PBE0-D3(BJ)//ωB97X-D3(BJ) run on gaseous PMe2(OiPr), name: isopropoxydimethylphosphine (remark: not checked against measurements) finished: ionization energy without geometry relaxation = 8.29 eV, IE_ad = 7.36 eV